Calculated properties

With N12, we obtain for YAu8Al2 intermetallic (C2/m) a D(E) averaged from about 0.4 eV below to about 0.4 eV above EF of 0.293 states/eV per atom. Calculations on a ruthenium substitutional on iridium (Ru_Ir) in Fe2Ir4GaAl intermetallic (P4/mmm) (on 1 of 16 sublattice sites) with GGA-PBEsol yield a D(E) averaged from about 0.4 eV below to about 0.4 eV above EF of 0.726 states/eV per atom, a spin polarization near the Fermi level of -57.58 %, a net magnetic moment of the simulation cell (spin only) of 34.34 μ_B and a largest local magnetic moment (spin contribution) of 3.163 μ_B. With LDA (VWN), we obtain for ScHfTe4 (P2/m) a D(E) averaged from about 0.2 eV below to about 0.2 eV above EF of 0.372 states/eV per atom. With PET-MAD-S 1.6 (machine-learned potential), we obtain for MgCd2Y4Ag intermetallic (I4mm) an enthalpy of formation of -0.32 eV/atom. With HSE, we obtain for a selenium substitutional on sulfur (Se_S) in Y8BTe4S3 (R-3m) (on 1 of 6 sublattice sites) a D(E) averaged from about 0.4 eV below to about 0.4 eV above EF of 0.269 states/eV per atom. Calculations on a neutral vacancy on the selenium sublattice (v_Se) (site 2 of 3) in Mo3VS5Se3 (P3m1) (36-atom host supercell, chemical potentials taken from the elemental phases) with r²SCAN (remark: doubtful: it includes the strain energy of another functional's geometry) yield a defect formation enthalpy ΔHf of 2.59 eV. Calculations on neutral iron on the manganese site (Fe_Mn) in MnFeCo2Ni4 intermetallic (P4mm) (32-atom host supercell, chemical potentials taken from the elemental phases) with GGA-PBEsol yield a defect formation enthalpy ΔHf of -0.16 eV. Calculations on a neutral interstitial hydrogen atom (H_i) in TaW7 intermetallic (P-4m2) (W-rich case, periodic cell with 32 atoms) with AM05 (remark: doubtful: it includes the strain energy of another functional's geometry) yield a defect formation enthalpy ΔHf of -0.02 eV.